Simulation summary

Q: What does r²SCAN give for an O atom (bonded to 1 Ga and 2 Zn; 3.68 Å from the defect) at an O vacancy (charge 0; the missing O was bonded to 2 In and 2 Zn; nearest metals In at 1.8 Å, In at 2.2 Å, Zn at 2.5 Å and Zn at 2.6 Å) in amorphous InGaZnO4 with a low mass density of 5.24 g cm⁻³ (remark: such values missed their lab check; a learned potential made the glass)?
A: The C_Q(¹⁷O) is 5.12 MHz and the EFG tensor asymmetry is 0.20.